With r2SCAN meta-GGA, we obtain for W on amorphous Al2O3 (remark: a learned potential made the glass; this method failed a lab check: effective work function on HfO₂) an effective metal work function of 4.02 eV. Calculations on a TiSi3/amorphous HfO2 stack with r2SCAN meta-GGA (remark: a learned potential made the glass; this method failed a lab check: effective work function on HfO₂) yield an effective metal work function of 3.82 eV. Calculations on an Ir/amorphous HfO2 stack with r2SCAN meta-GGA (remark: a learned potential made the glass; this method failed a lab check: effective work function on HfO₂) yield an effective metal work function of 4.73 eV. With r2SCAN meta-GGA, we obtain for a Mg3Be/amorphous HfSiO4 stack (remark: a learned potential made the glass; this method failed a lab check: effective work function on HfO₂) an effective metal work function of 3.72 eV. With r2SCAN meta-GGA, we obtain for HfY on amorphous HfO2 (remark: a learned potential made the glass; this method failed a lab check: effective work function on HfO₂) an effective metal work function of 3.31 eV. With r2SCAN meta-GGA, we obtain for a Pt3Sb/amorphous Al2O3 stack (remark: a learned potential made the glass; this method failed a lab check: effective work function on HfO₂) an effective metal work function of 4.97 eV. Calculations on a Pd3Al/amorphous Al2O3 stack with r2SCAN meta-GGA (remark: a learned potential made the glass; this method failed a lab check: effective work function on HfO₂) yield an effective metal work function of 4.71 eV. Calculations on a TaSi/amorphous Al2O3 stack with r2SCAN meta-GGA (remark: a learned potential made the glass; this method failed a lab check: effective work function on HfO₂) yield an effective metal work function of 4.09 eV. With r2SCAN meta-GGA, we obtain for Sc3Ir on amorphous Al2O3 (remark: a learned potential made the glass; this method failed a lab check: effective work function on HfO₂) an effective metal work function of 3.42 eV. Calculations on an Y3Pt/amorphous ZrO2 stack with r2SCAN meta-GGA (remark: a learned potential made the glass; this method failed a lab check: effective work function on HfO₂) yield an effective metal work function of 3.53 eV. Calculations on HfPt on amorphous SiO2 with r2SCAN meta-GGA (remark: a learned potential made the glass) yield an effective metal work function of 4.00 eV, a vacuum WF of the gate electrode with the dielectric removed of 3.72 eV and a work of adhesion Wad for rigid separation of 2.04 J/m². Calculations on an AlMg/amorphous ZrO2 stack with r2SCAN meta-GGA (remark: a learned potential made the glass; this method failed a lab check: effective work function on HfO₂) yield an effective metal work function of 3.58 eV. With r2SCAN meta-GGA, we obtain for a BaCa/amorphous SiO2 stack (remark: a learned potential made the glass) an effective metal work function of 2.83 eV and a vacuum WF of the gate electrode with the dielectric removed of 2.43 eV. With r2SCAN meta-GGA, we obtain for NbPt on amorphous HfSiO4 (remark: a learned potential made the glass; this method failed a lab check: effective work function on HfO₂) an effective metal work function of 4.25 eV. Calculations on a RuTa/amorphous Al2O3 stack with r2SCAN meta-GGA (remark: a learned potential made the glass; this method failed a lab check: effective work function on HfO₂) yield an effective metal work function of 4.01 eV. With r2SCAN meta-GGA, we obtain for Pd3Hf on amorphous ZrO2 (remark: a learned potential made the glass; this method failed a lab check: effective work function on HfO₂) an effective metal work function of 4.28 eV.